Calculated properties

Task: estimate the HSE06-D3(BJ)//r2SCAN+rVV10 result for the reaction O-[C3H9Si]* + AlEt3 → O-AlEt2* + [C3H9Si]Et (AlEt3 = triethylaluminium) at a full inhibitor layer of (dimethylamino)trimethylsilane (bound by SiMe3(NMe2) + H* → SiC3H9* + C2H7N; 0.7 per nm²) on methylated amorphous SiO2 with 2.8 Si-CH3/nm² and 1.4 OH/nm² (model of SiOCH) (in-plane cell area 1.45 nm²) (remark: not checked against measurements; one patch of a glass that a learned potential made; the slab may have a lower form).
Answer: apparent activation energy relative to the separated reactants 0.80 eV, ΔE‡ (from the adsorbed state) 1.62 eV, reaction energy from the separated reactants to the adsorbed products -1.14 eV and net reaction energy with reactants and products at infinite separation -0.67 eV

Q: What does r2SCAN+rVV10 give for the reaction RuO4 → RuO3* + O* at a full inhibitor layer of bis(dimethylamino)dimethylsilane (bound by SiMe2(NMe2)2 → SiC6H17N2* + ½ H2; 1.9 per nm²) on clean ruthenium (0001) surface (in-plane cell area 1.57 nm²) (remark: not checked against measurements; from a constrained structure, not a true saddle; the inhibitors move aside, over an unknown barrier)?
A: The apparent activation energy relative to the separated reactants is -4.30 eV and the change in transition-state energy due to the inhibitor (inhibited − uninhibited, most favorable site on each) is 0.96 eV.

Task: estimate the ωB97M-V//r2SCAN+rVV10 result for the reaction [C6H6N]* + Hf(OtBu)4 → OtBu* + [C6H6N]Hf(OtBu)3 (Hf(OtBu)4 = tetrakis(tert-butoxo)hafnium) at a full inhibitor layer of aniline (bound by aniline + OH* → C6H6N* + H2O; 4.2 per nm²), less one molecule per cell, on amorphous HfO2 film surface with an areal OH density of 6.7/nm² (in-plane cell area 1.19 nm²) (remark: not checked against measurements; an unconfirmed saddle; one patch of a glass that a learned potential made).
Answer: apparent activation energy relative to the separated reactants 0.15 eV

Q: What does rev-vdW-DF2//r2SCAN+rVV10 give for the reaction O-[C3H9Si]* + Ru(EtCp)2 → O-Ru(EtCp)* + [C3H9Si]EtCp (Ru(EtCp)2 = bis(ethylcyclopentadienyl)ruthenium) at a full inhibitor layer of (dimethylamino)trimethylsilane (bound by SiMe3(NMe2) + H* → SiC3H9* + C2H7N; 2.0 per nm²), less one molecule per cell, on OH/NH-covered β-Si3N4(0001), with 6.0 OH nm⁻² and 6.0 NH nm⁻² (in-plane cell area 1.50 nm²) (remark: not checked against measurements; from a constrained structure, not a true saddle; the slab has a lower form)?
A: The apparent activation energy relative to the separated reactants is 4.72 eV and the ΔE‡ (from the adsorbed state) is 5.70 eV.

Q: What does HSE06-D3(BJ)//r2SCAN+rVV10 give for the reaction [C3H4F3S]* + MoO2Cl2 → Cl* + [C3H4F3S]MoO2Cl at a full inhibitor layer of CF3C2H4SH (bound by CF3C2H4SH + OH* → C3H4SF3* + H2O; 2.7 per nm²), less one molecule per cell, on amorphous Al2O3 with 7.2 OH per nm² (1.11 nm² cell) (remark: not checked against measurements; an unconfirmed saddle; one patch of a glass that a learned potential made; other bonds change too; the slab has a lower form)?
A: The apparent activation energy relative to the separated reactants is -1.14 eV and the ΔE‡ (from the adsorbed state) is 0.42 eV.

Q: What does r2SCAN+rVV10 give for the reaction HfCp(OMe)3 → C8H13HfO3* + H* (by C-H scission; HfCp(OMe)3 = (cyclopentadienyl)trimethoxohafnium) at a full inhibitor layer of (dimethylamino)trimethylsilane (bound by SiMe3(NMe2) → SiC5H14N* + ½ H2; 2.0 per nm²), less one molecule per cell, on clean tungsten (110) surface (in-plane cell area 1.48 nm²) (remark: not checked against measurements)?
A: The apparent activation energy relative to the separated reactants is -2.46 eV, the ΔE‡ (from the adsorbed state) is 0.79 eV and the change in transition-state energy due to the inhibitor (inhibited − uninhibited, most favorable site on each) is 0.83 eV.